DFT results

| Crystal | Space group | Method | Heat of formation [eV per atom] |
|---|---|---|---|
| CdMg4SSe4 | I-4m2 | PET-OMAD-S (machine-learned potential) | -1.12 |